DFT results

enargite Cu3AsS4 was studied in r2SCAN, where its ρ_calc equals 4.52 g/cm3, its energy above the lowest-energy combination of other phases equals 24 meV/atom and its cohesive energy Ec equals 3.58 eV per atom. In the lab, it shows a density of 4.51 g/cm³ (enargite, natural mineral, minor Fe and Zn).